Computed values

We ran r²SCAN on CaFe$_{6}$Ge$_{6}$ in Immm, orthorhombic and found that its n(Fe 3d) per atom summed over filled states is 6.8, its occupied Fe 3d band center relative to the Fermi level is -2.82 eV, its n(Ge 4s) per atom summed over filled states is 1.5, its occupied Ge 4s band center relative to the Fermi level is -9.18 eV, its n(Ge 4p) per atom summed over filled states is 3.1 and its occupied Ge 4p band center relative to the Fermi level is -3.88 eV.
We ran r²SCAN on Fe$_{2}$CoGaN in P4/mmm, tetragonal and found that its principal EFG component V$_{zz}$ at the Fe site is -6.83 ×10²¹ V/m², its EFG asymmetry parameter η at the Fe site is 0.56, its principal EFG component V$_{zz}$ at the Co site is -1.35 ×10²¹ V/m², its EFG asymmetry parameter η at the Co site is 0.00, its unsigned quadrupole coupling constant (QCC) of Co is 13.7 MHz and its highest Co NQR frequency is 2.94 MHz.